DFT results

[PBE+U] monoclinic V₂Cu₂O₆Te [C2/m, no. 12]: unit-cell parameter a = 5.653 Å, unit-cell parameter b = 9.604 Å, length of lattice vector c = 6.058 Å, angle between the a and c axes of the conventional cell = 107.8 degrees
[r2SCAN meta-GGA] hexagonal Mo₂Zr₂C₃Si [P6₃mc, no. 186], uniaxially strained by -3% along [0001]: unit-cell parameter a = 3.236 Å, length of lattice vector c = 22.46 Å, density ρ = 7.151 g/cm3, mean NN distance = 2.258 Å, shortest center-to-vertex distance in the Si coordination polyhedron = 2.543 Å, longest Si–neighbour distance in the first coordination sphere = 2.766 Å
[DFT (PBEsol)] orthorhombic Ge₃Si₁₁ [Imm2, no. 44], uniaxially strained by +3% along [100]: unit-cell parameter a = 3.992 Å, unit-cell parameter b = 3.871 Å, length of lattice vector c = 37.87 Å, density ρ = 2.990 g/cm3, mean NN distance = 2.373 Å, shortest center-to-vertex distance in the Si coordination polyhedron = 2.359 Å
[PBE+D3(BJ)] orthorhombic ZrW₃Se₈ [Pmm2, no. 25], uniaxially strained by -1% along [001]: unit-cell parameter a = 3.356 Å, unit-cell parameter b = 12.71 Å, length of lattice vector c = 5.787 Å, density ρ = 8.572 g/cm3, mean NN distance = 2.554 Å, shortest center-to-vertex distance in the Se coordination polyhedron = 2.543 Å
[r2SCAN meta-GGA] orthorhombic TiWSiGe [Pmm2, no. 25]: unit-cell parameter a = 3.096 Å, unit-cell parameter b = 8.069 Å, length of lattice vector c = 4.838 Å, density ρ = 9.134 g/cm3, mean NN distance = 2.613 Å
[DFT (PBEsol)] trigonal Al₂CS [P3m1, no. 156], biaxially strained by -1.6% in the (112̄0) plane: unit-cell parameter a = 3.401 Å, length of lattice vector c = 5.930 Å, density ρ = 2.708 g/cm3, mean NN distance = 2.023 Å, shortest center-to-vertex distance in the Al coordination polyhedron = 1.897 Å, longest Al–neighbour distance in the first coordination sphere = 2.009 Å
[DFT (PBEsol)] tetragonal HfO₂ [P4₂/nmc, no. 137], biaxially strained by +2% in the (110) plane: unit-cell parameter a = 3.574 Å, length of lattice vector c = 5.234 Å, density ρ = 10.46 g/cm3, mean NN distance = 2.056 Å, shortest center-to-vertex distance in the Hf coordination polyhedron = 2.056 Å, longest Hf–neighbour distance in the first coordination sphere = 2.056 Å; vs expt.: unstrained HfO2 (tetragonal, P42/nmc): density 10010 kg/m³
[DFT (PBEsol)] Hf2ZrTiO8 [P-42m], -3% uniaxial strain along [110]: unit-cell parameter a = 5.006 Å, length of lattice vector c = 5.062 Å, density ρ = 8.178 g/cm3, mean NN distance = 1.980 Å, shortest center-to-vertex distance in the Hf coordination polyhedron = 2.041 Å, longest Hf–neighbour distance in the first coordination sphere = 2.363 Å